DFT results

K₂NiRh₂O₆ (C2/m); r2SCAN+U; average atomic basin volume of potassium from Bader analysis: 17.7 Å³; average atomic basin volume of nickel from Bader analysis: 8.9 Å³; average atomic basin volume of rhodium from Bader analysis: 11.5 Å³; average atomic basin volume of oxygen from Bader analysis: 12.7 Å³
LaNb₆Sn₆ (P6/mmm); r2SCAN; average atomic basin volume of lanthanum from Bader analysis: 21.9 Å³; average atomic basin volume of niobium from Bader analysis: 17.9 Å³; average atomic basin volume of tin from Bader analysis: 25.7 Å³
Li2MgPd2ZnGa2 (P-4m2); r2SCAN; average atomic basin volume of lithium from Bader analysis: 3.3 Å³; average atomic basin volume of magnesium from Bader analysis: 6.1 Å³; average atomic basin volume of palladium from Bader analysis: 24.6 Å³; average atomic basin volume of zinc from Bader analysis: 15.1 Å³; average atomic basin volume of gallium from Bader analysis: 19.3 Å³
Ca₈PtZn₂ (Cm); r2SCAN; average atomic basin volume of calcium from Bader analysis: 22.0 Å³; average atomic basin volume of platinum from Bader analysis: 64.0 Å³; average atomic basin volume of zinc from Bader analysis: 60.9 Å³
Zr2CoRh (P21/m); r2SCAN; average atomic basin volume of zirconium from Bader analysis: 14.2 Å³; average atomic basin volume of cobalt from Bader analysis: 18.1 Å³; average atomic basin volume of rhodium from Bader analysis: 22.1 Å³
ZrGe2O6 (P-31m); r2SCAN; average atomic basin volume of zirconium from Bader analysis: 10.3 Å³; average atomic basin volume of germanium from Bader analysis: 5.9 Å³; average atomic basin volume of oxygen from Bader analysis: 12.0 Å³
La₃Ru₂Si₄ (C2/m); r2SCAN; average atomic basin volume of lanthanum from Bader analysis: 22.3 Å³; average atomic basin volume of ruthenium from Bader analysis: 21.7 Å³; average atomic basin volume of silicon from Bader analysis: 20.5 Å³
CaNi₅ (Imma); r2SCAN; average atomic basin volume of calcium from Bader analysis: 12.2 Å³; average atomic basin volume of nickel from Bader analysis: 13.6 Å³
YPaN₂Se (I4mm); r2SCAN; average atomic basin volume of yttrium from Bader analysis: 14.3 Å³; average atomic basin volume of protactinium from Bader analysis: 18.5 Å³; average atomic basin volume of nitrogen from Bader analysis: 12.9 Å³; average atomic basin volume of selenium from Bader analysis: 33.3 Å³
MgHfPd (P4/nmm); r2SCAN; average atomic basin volume of magnesium from Bader analysis: 7.3 Å³; average atomic basin volume of hafnium from Bader analysis: 17.0 Å³; average atomic basin volume of palladium from Bader analysis: 30.5 Å³
La₂CuScS₅ (Pnma); r2SCAN; average atomic basin volume of lanthanum from Bader analysis: 20.2 Å³; average atomic basin volume of copper from Bader analysis: 12.6 Å³; average atomic basin volume of scandium from Bader analysis: 10.3 Å³; average atomic basin volume of sulfur from Bader analysis: 25.7 Å³
CsSrVBr₆ (P312); r2SCAN+U+rVV10; average atomic basin volume of cesium from Bader analysis: 39.8 Å³; average atomic basin volume of strontium from Bader analysis: 19.7 Å³; average atomic basin volume of vanadium from Bader analysis: 10.4 Å³; average atomic basin volume of bromine from Bader analysis: 41.1 Å³
Bi₁₀Te₃ (R-3m); r2SCAN+rVV10; average atomic basin volume of bismuth from Bader analysis: 34.3 Å³; average atomic basin volume of tellurium from Bader analysis: 38.8 Å³
Ru5GaGe4 (P4/mmm); r2SCAN; average atomic basin volume of ruthenium from Bader analysis: 15.4 Å³; average atomic basin volume of gallium from Bader analysis: 11.1 Å³; average atomic basin volume of germanium from Bader analysis: 11.9 Å³
Ti₂MnPt (Fm-3m); r2SCAN; average atomic basin volume of titanium from Bader analysis: 10.1 Å³; average atomic basin volume of manganese from Bader analysis: 15.5 Å³; average atomic basin volume of platinum from Bader analysis: 24.7 Å³
Sr₄Ce₃PaN₈ (R-3m); r2SCAN; average atomic basin volume of strontium from Bader analysis: 17.7 Å³; average atomic basin volume of cerium from Bader analysis: 17.5 Å³; average atomic basin volume of protactinium from Bader analysis: 17.2 Å³; average atomic basin volume of nitrogen from Bader analysis: 16.8 Å³